According to r2SCAN+rVV10 on rescaled PBEsol geometries, the open [11$\bar{2}$] step on the (111) surface of Co in Fm$\bar{3}$m (no reconstruction, monolayer-high, from the (132) vicinal surface with 4.9 Å wide terraces) (remark: such dipoles came out smaller than the few measured ones) has a dipole moment per step-edge period μ$_{step}$ (positive for a work function decrease) of 0.371 D.
According to LDA on rescaled PBEsol geometries, the open [11$\bar{2}$] step on the (111) surface of Ni in Fm$\bar{3}$m (no reconstruction, monolayer-high, from the (132) vicinal surface with 4.9 Å wide terraces) (remark: such dipoles came out smaller than the few measured ones) has a dipole moment per step-edge period μ$_{step}$ (positive for a work function decrease) of 0.286 D.
According to PBEsol, the type-B close-packed step edge with a triangular microfacet on the Ti-terminated (111) face of titanium nitride TiN in Fm$\bar{3}$m (unreconstructed single-layer step, (332) vicinal, 13.8 Å terraces, lowest-energy PBEsol edge termination at midway chemical potentials, least-coordinated atom Ti with 3 neighbours, 0.67 excess N atoms per period relative to bulk and terraces) (remark: such dipoles came out smaller than the few measured ones) has a dipole moment per step-edge period μ$_{step}$ (positive for a work function decrease) of 0.419 D.